First-principles data

1. IrInF₆ in R3̄m: r2SCAN meta-GGA lowest zone-centre optic mode frequency (negative when imaginary) -45.48 cm-1
2. ZnNiO₂ in R3m, moments aligned ↑↑↓↓: DFT-LDA near-Fermi-level density of states (DOS, window half-width ≈ 0.4 eV) 0.793 states/eV per atom, largest on-site spin moment 1.094 μ_B, ΔE with respect to the FM-start solution 75.23 meV per Ni atom
3. TiAl2 in I41/amd, +0.75% biaxial strain in the (001) plane: EAM (force field) strain energy 0.928 meV atom⁻¹, average in-plane stress (tensile positive) 1.164 GPa
4. Ti₅Ru₆Al in Immm: DFT (PBEsol) V/N 14.0 Å³/atom
5. BaGa₂Se₄ in Cccm, under biaxial strain of +2.25% in the (010) plane, other dimensions fixed: r2SCAN meta-GGA harmonic mean of the directional hole effective masses 0.651 m_0, strain energy 6.725 meV atom⁻¹, average in-plane stress (tensile positive) 1.609 GPa
6. Fe5Co2Sn in I4/mmm: r2SCAN meta-GGA elastic stiffness constant C13 142.7 GPa, elastic stiffness constant C33 194.1 GPa, elastic stiffness constant C44 115.5 GPa, largest on-site spin moment 2.929 μ_B, Poisson's ratio νH in the Hill approximation 0.306, longitudinal acoustic velocity (polycrystalline average) 5.511 km s⁻¹
7. La₂Te₂S in R3̄m: GW (G₀W₀@r²SCAN) calculated direct band gap 2.224 eV
8. Co₂O₃ in Ia3̄: SevenNet-0 (machine-learned potential) V/N 9.4 Å³/atom
9. Cd₅SSeTe₃ in Cm: GLLB-SC calculated direct band gap 0.979 eV
10. Mo₈Ir in I4/mmm: PET-OMat-S (machine-learned potential) E_f 0.05 eV atom⁻¹
11. Mg₆MnO₈ in Fm3̄m: DFT (PBEsol) E_f -2.65 eV atom⁻¹
12. Zn₂STe in I4̄2d: GW (G₀W₀@HSE06) calculated direct band gap 2.989 eV
13. Ta5W3 in P4/mmm, -2.4% uniaxial strain along [001]: r2SCAN meta-GGA near-Fermi-level density of states (DOS, window half-width ≈ 0.2 eV) 0.834 states/eV per atom, strain energy 5.716 meV atom⁻¹, uniaxial normal stress (compression negative) -4.774 GPa
14. AgMnBi in P4/nmm: HSE06 hybrid DFT calculated bandgap energy 0.00 eV
15. Co₄PtNi₃ in C2/m, biaxially strained by -1.5% in the (100) plane: DFT (PBEsol) near-Fermi-level density of states (DOS, window half-width ≈ 0.2 eV) 1.108 states/eV per atom, spin polarization ratio near the Fermi energy -69.16 %, largest on-site spin moment 1.812 μ_B, strain energy 9.195 meV atom⁻¹, average in-plane stress (tensile positive) -8.384 GPa
16. GeI₃ in R3̄: r²SCAN+D3(BJ) V/N 42.8 Å³/atom